First-principles data

According to CHGNet 0.3.0 (machine-learned potential), HfPdSb in P$\bar{6}$2m, hexagonal (+1% (0001) biaxial strain, out-of-plane dimension fixed) has an energy relative to the unstrained cell of 2.934 meV/atom and a mean in-plane stress, positive in tension of 2.343 GPa.